DFT results

[GAM] monoclinic CsCuAs (space group C2/m, No. 12), neutral As vacancy, periodic cell with 36 atoms: mean density of states in a window of roughly ±0.4 eV centred on EF = 0.566 states/eV per atom
[HISS] tetragonal Mg2PdBi (space group P4/mmm, No. 123), substitutional Li impurity at the Mg site, 1 of 16 replaced: mean density of states in a window of roughly ±0.4 eV centred on EF = 0.284 states/eV per atom
[HSE06] monoclinic BaCaN4 (space group C2, No. 5), neutral Ca-on-Ba antisite defect, periodic cell with 24 atoms: mean density of states in a window of roughly ±0.4 eV centred on EF = 0.373 states/eV per atom
[r2SCAN+rVV10] monoclinic NbW3SSe7 (space group Pm, No. 6), neutral W vacancy (site 1 of 3), periodic cell with 24 atoms (remark: doubtful: the cell, or its vacuum, may be too small for this result): mean density of states in a window of roughly ±0.4 eV centred on EF = 0.162 states/eV per atom
[r2SCAN+rVV10] Ta3S2 (space group I4/mmm), W substituting for Ta (10-fold site), 1 in 15: mean density of states in a window of roughly ±0.4 eV centred on EF = 0.452 states/eV per atom
[HSE06] Ti4CuSi4 (space group C2/m), neutral Si vacancy (9-fold site), 27-atom cell: mean density of states in a window of roughly ±0.4 eV centred on EF = 0.444 states/eV per atom
[HSEsol] VCd3Ga3 (space group R-3m): mean density of states in a window of roughly ±0.4 eV centred on EF = 0.297 states/eV per atom, modulus of rigidity (Hill average) = 47.83 GPa, Hill Young's modulus EH = 122.7 GPa, c11 = 192.0 GPa, c12 = 67.13 GPa, c13 = 47.20 GPa
[HSE06] trigonal TaMoC2 (space group P-3m1, No. 164): mean density of states in a window of roughly ±0.4 eV centred on EF = 0.441 states/eV per atom
[rev-vdW-DF2] Heusler Co2MnGa (space group Fm-3m, No. 225): mean density of states in a window of roughly ±0.4 eV centred on EF = 0.705 states/eV per atom, spin polarisation of the electronic states near the Fermi level = 61.85 %, maximum local spin moment = 2.630 μ_B; vs lab value: ordered moment 3 μB (L21, for Mn)
[optB88-vdW] orthorhombic Ba6Zn2HgIn3 (space group Immm, No. 71): mean density of states in a window of roughly ±0.4 eV centred on EF = 0.720 states/eV per atom
[OFR2] Co9AgCu2 (space group C2/m), Au substituting for Cu, 1 in 8: mean density of states in a window of roughly ±0.4 eV centred on EF = 1.050 states/eV per atom, spin polarisation of the electronic states near the Fermi level = -74.34 %, total magnetization of the cell = 63.64 μ_B, maximum local spin moment = 1.870 μ_B
[r2SCAN] tetragonal NbPd6Zn (space group P4/mmm, No. 123), neutral Zn vacancy, periodic cell with 32 atoms: mean density of states in a window of roughly ±0.4 eV centred on EF = 0.615 states/eV per atom
[rVV10] W2MoVS8 (space group Imm2), neutral S vacancy (site 4 of 4), 24-atom cell: mean density of states in a window of roughly ±0.4 eV centred on EF = 0.313 states/eV per atom, spin polarisation of the electronic states near the Fermi level = -3.84 %, total magnetization of the cell = 0.757 μ_B, maximum local spin moment = 0.373 μ_B
[SOGGA11] HfTiBi (space group Pnma), neutral Bi-on-Hf antisite, 24-atom cell: mean density of states in a window of roughly ±0.4 eV centred on EF = 0.827 states/eV per atom
[optPBE-vdW] Zn13Al2 (space group R-3m): mean density of states in a window of roughly ±0.4 eV centred on EF = 0.300 states/eV per atom
[r2SCAN] tetragonal MoCuAl4 (space group I4/mmm, No. 139), substitutional In impurity at the Al site, 1 of 16 replaced: mean density of states in a window of roughly ±0.4 eV centred on EF = 0.166 states/eV per atom
[rev-vdW-DF2] orthorhombic La2AgAuGa4 (space group Amm2, No. 38): mean density of states in a window of roughly ±0.4 eV centred on EF = 0.410 states/eV per atom
[r2SCAN] Li2NbOsO6 (space group R-3), Te substituting for Os, 1 in 4 (remark: not the ground state): mean density of states in a window of roughly ±0.4 eV centred on EF = 0.108 states/eV per atom, spin polarisation of the electronic states near the Fermi level = -93.15 %, total magnetization of the cell = 8 μ_B, maximum local spin moment = 1.208 μ_B
[PBEsol] triclinic Hf3Ta2NbC6 (space group P-1, No. 2), neutral Nb-on-Hf antisite defect (site 1 of 2), periodic cell with 24 atoms: mean density of states in a window of roughly ±0.4 eV centred on EF = 0.286 states/eV per atom
[PBEsol] tetragonal Cr2B (space group I4/mcm, No. 140), substitutional Mn impurity at the Cr site, 1 of 16 replaced: mean density of states in a window of roughly ±0.4 eV centred on EF = 0.829 states/eV per atom
[r2SCAN] rhombohedral SrPtCuZn (space group R3m, No. 160), neutral interstitial Sr, periodic cell with 32 atoms: mean density of states in a window of roughly ±0.4 eV centred on EF = 0.367 states/eV per atom
[vdW-DF3-opt1] tetragonal PdNi2S4 (space group I4_1/amd, No. 141): mean density of states in a window of roughly ±0.4 eV centred on EF = 0.557 states/eV per atom
[PBEsol] tetragonal Pt3CuNiAl3 (space group I4mm, No. 107): mean density of states in a window of roughly ±0.4 eV centred on EF = 0.457 states/eV per atom, ΔE_mix vs. P4mm Pt3Cu2Al3 and P4mm Pt3Ni2Al3 = 1.987 meV per atom
[r2SCAN+D3(BJ)] enargite-type Cu3SbS4, substitutional Cd impurity at the Sb site, 1 of 4 replaced: mean density of states in a window of roughly ±0.4 eV centred on EF = 0.419 states/eV per atom